First-principles data

hexagonal InAgTi(11-20) surface (space group P63/mmc), slab thickness = 9.3 Å by DFT-LDA => density of states within about 0.2 eV of the Fermi energy 1.031 states/eV per atom
tetragonal CuCo3 (space group P4/mmm) by HSE06 hybrid DFT (remark: doubtful: it includes the strain energy of another functional's geometry) => E_form 0.0 eV per atom
monoclinic Ag3ICl2Br6 (space group C2/m) by HSE06 hybrid DFT => average volume per atom 32 Å³/atom
IrB, (100) film, about 8 Å thick, with Co for the outermost Ir by DFT (PBEsol) => work function Φ 5.1 eV
TiNb2Mn3 (space group P4/mmm), (110) surface, 6.4 Å film by AM05 (remark: doubtful: it includes the strain energy of another functional's geometry) => surface energy 3.0 J m-2
tetragonal NbTaTi2N4 (space group I4/mmm), C_N (next to 1 Nb, 1 Ta and 4 Ti), 1 of 20 replaced by PET-MAD-S 1.6 (machine-learned potential) => ΔE_sub 0.8 eV
cubic AlAu2Ti(110) surface (space group Fm-3m), slab thickness = 6.8 Å by r2SCAN meta-GGA => theoretical bandgap energy 0.0 eV
monoclinic Sc2Sr2O5 (space group C2/m) by DFT (PBEsol) => E_form -3.2 eV per atom
trigonal ScAcTeO6 (space group P312), neutral V_O, 27-atom host supercell, chemical potentials taken from the elemental phases by SevenNet-l3i5 (machine-learned potential) => formation energy E_f 3.1 eV
tetragonal Ga4Zn3PtBa2 (space group P-4m2), Ag_Pt, 1 of 4 replaced by r2SCAN meta-GGA => ΔE_sub 1.3 eV
orthorhombic Rh4MgSr2Ge3 (space group C222), Al_Ge (4-fold site), 1 of 9 replaced by PET-OMat-S (machine-learned potential) => ΔE_sub 0.0 eV
orthorhombic HgCd4SeTe4(100) surface (space group Imm2), slab thickness = 9.1 Å by rev-vdW-DF2 (remark: doubtful: it includes the strain energy of another functional's geometry) => surface energy 0.3 J m-2
K2NaNbSe4 (space group I-42m) by r2SCAN meta-GGA => theoretical bandgap energy 1.8 eV
monoclinic indium sulphide (In2S3) (space group Cc) by DFT (PBEsol) => E_form -0.6 eV per atom [measured: In2S3 (I41/amd): formation enthalpy = -355.6 kJ/mol (298 K)]
IrCoAl2 (space group P4/mmm), (110) surface, 4.1 Å film by HSE06 hybrid DFT (remark: doubtful) => net magnetic moment μ 0.4 μB/atom
Ni2Co, (001) film, t ≈ 10 Å, outermost Ni atoms replaced with Pt by r2SCAN meta-GGA => density of states within about 0.2 eV of the Fermi energy 0.911 states/eV per atom, spin polarization near E_F -64.27 %, largest atomic spin magnetic moment 2.149 μ_B